Calculated properties

* free-standing 2H-WS2 monolayer with an Nb interstitial inside the layer: dielectric-dependent range-separated hybrid r2SCAN (remark: the same atoms are lower as another defect; such values missed their lab check) (+/0) charge transition level above the VBM 0.73 eV, (+/0) charge transition level below the CBM 2.20 eV, (+1/0) charge transition level relative to the vacuum level -5.70 eV, (0/-) charge transition level above the VBM 1.70 eV, (0/-) charge transition level below the CBM 1.23 eV, (0/-1) charge transition level relative to the vacuum level -4.73 eV
* conversion of gaseous W(C6H6)2 + 3 N2H4 into solid W and gaseous C6H6 + 6 HCN + 6 H2: rev-vdW-DF2 (remark: this method missed its lab check, putting depositions too far uphill) ZPE-uncorrected reaction energy (electronic energies only) 4.72 eV, reaction Gibbs energy at 200 °C with all gaseous species at partial pressures of 1 bar -3.20 eV, reaction Gibbs energy at 300 °C with all gaseous species at partial pressures of 1 bar -4.50 eV, reaction Gibbs energy at 400 °C with all gaseous species at partial pressures of 1 bar -5.81 eV